Computed values

compound, space group, system, method, remark, result
TiC (titanium carbide), "Fm-3m, no. 225", "vacancy-mediated cobalt diffusion, replacing carbon, with a carbon-site vacancy as its partner", PBEsol on r2SCAN geometries, not checked against measurements; a lower path may be missing; activation energies built on it missed their lab check, "migration energy for three-dimensional diffusion 2.27 eV; highest saddle-point energy for solute jumps, relative to the most stable solute–vacancy pair 0.58 eV"
Cu (copper), "Fm-3m, no. 225", copper divacancy, r2SCAN, "this method missed its lab check on diffusion in compounds, but not in pure metals", migration barrier 0.52 eV; E_f + Em 2.79 eV
Mo2N (dimolybdenum nitride), "I41/amd, no. 141", "vacancy-mediated cobalt diffusion, replacing molybdenum, with a molybdenum-site vacancy as its partner", RPBE on r2SCAN geometries, "not checked against measurements; the host's order may not be its lowest; the perfect host can distort, which makes this less sure; the ideal crystal is unstable in this method; a lower path may be missing; activation energies built on it missed their lab check", "migration energy for three-dimensional diffusion 2.40 eV; highest saddle-point energy for solute jumps, relative to the most stable solute–vacancy pair 1.05 eV"
CuAu-I ordered InGaAs2, "P-4m2, no. 115", "diffusion of interstitial chlorine, an ordered alloy, path: the lowest for long-range travel within one plane, charge +1", HSE06, not checked against measurements, migration barrier 1.20 eV
TaC, Fm-3m, "Co migration by the vacancy mechanism, on C's site, paired with a vacancy of C", RPBE on r2SCAN geometries, not checked against measurements; activation energies built on it missed their lab check, "migration energy for three-dimensional diffusion 2.38 eV; highest saddle-point energy for solute jumps, relative to the most stable solute–vacancy pair 1.64 eV"
W2C (ditungsten carbide), "P-31m, no. 162", "vacancy-mediated aluminum diffusion, replacing tungsten, with a tungsten-site vacancy as its partner", PBEsol on r2SCAN geometries, not checked against measurements; activation energies built on it missed their lab check, "migration energy along [001] 2.75 eV; upper bound on the migration barrier for three-dimensional diffusion 3.15 eV; highest saddle-point energy for solute jumps, relative to the most stable solute–vacancy pair 1.10 eV"
Al3Sc (scandium trialuminide), "Pm-3m, no. 221", "vacancy-mediated rhodium diffusion, replacing aluminum, with an aluminum-site vacancy as its partner", RPBE on r2SCAN geometries, not checked against measurements; activation energies built on it missed their lab check, "migration energy for three-dimensional diffusion 1.46 eV; highest saddle-point energy for solute jumps, relative to the most stable solute–vacancy pair 1.46 eV"
Mo (molybdenum), "Im-3m, no. 229", "migration of the W_Mo–V_Mo pair, path: the lowest for long-range travel", PBEsol, -, migration barrier 1.54 eV
Al vacancy on Al/Y-terminated D019 Al3Y(0001), -, ideal bulk termination, RPBE, the same calculation in r2SCAN missed its lab check on pure metals' adatoms; this ideal face wouldn't be stable in equilibrium, "migration barrier 0.76 eV; total activation energy of diffusion (E_form + E_mig), stoichiometric crystal at 300 °C 1.18 eV"
Nb2N, P-31m, W migration by the interstitial mechanism, PBEsol on r2SCAN geometries, "not checked against measurements; a lower, disordered structure isn't counted; a lower path may be missing", activation energy for migration within the (001) plane 1.13 eV; upper bound on the migration barrier for three-dimensional diffusion 1.29 eV; dissolution energy of W at the rate-limiting saddle point (reference: bulk tungsten) 8.82 eV
diffusion of the interstitial H along the Σ5 (001) twist grain boundary in diamond-cubic Si, -, charge 0, HSE06, not checked against measurements; a lower path may exist, "migration energy along [310] 0.77 eV; lowest-direction migration energy relative to bulk 0.37 eV; migration barrier in the easiest direction minus the bulk's, plus the segregation energy -0.35 eV"
RuTi, "Pm-3m, no. 221", "ruthenium vacancy migration, self-diffusion", optB86b-vdW on r2SCAN geometries, not checked against measurements; an upper bound; activation energies built on it missed their lab check, migration energy for three-dimensional diffusion 4.10 eV
zinc-blende GaAs, F-43m, "P migration by the vacancy mechanism, path: the lowest for long-range travel, on As's site, paired with a vacancy of As, charge -1", r2SCAN, -, migration barrier 2.38 eV
single Ta vacancy on Si-terminated Ta2Si(211) (CuAl2 type), -, "as-cleaved surface cell kept, top atoms shifted to the lowest minimum found", PBEsol, the same calculation in r2SCAN missed its lab check on pure metals' adatoms; a lower path may exist; a lower form of the defect may exist; this form of the face wouldn't be stable in equilibrium, "migration energy along [-111] 4.56 eV; Ea of diffusion ∥ [-111], formation energy included, stoichiometric crystal at 300 °C 6.07 eV"
TiN (titanium nitride), "Fm-3m, no. 225", "vacancy-mediated silicon diffusion, replacing nitrogen, with a nitrogen-site vacancy as its partner", PBEsol on r2SCAN geometries, not checked against measurements; activation energies built on it missed their lab check, "migration energy for three-dimensional diffusion 2.64 eV; highest saddle-point energy for solute jumps, relative to the most stable solute–vacancy pair 2.60 eV"
Zr vacancy on Si-terminated C49 ZrSi2(021), -, ideal bulk termination, PBEsol, "the same calculation in r2SCAN missed its lab check on pure metals' adatoms; its lowest form is Si vacancy plus Si on Zr's site; a lower path may exist; a lower form of the defect may exist; may not be converged with the cell's size; another, rearranged cut of this plane is lower; this ideal face wouldn't be stable in equilibrium", "migration energy along [100] 2.95 eV; Ea of diffusion ∥ [100], formation energy included, stoichiometric crystal at 300 °C 3.90 eV; migration energy barrier Em along [100] with respect to the path's lowest metastable configuration 2.45 eV; transition-state energy relative to the unreconstructed defect for migration along [100] 2.50 eV"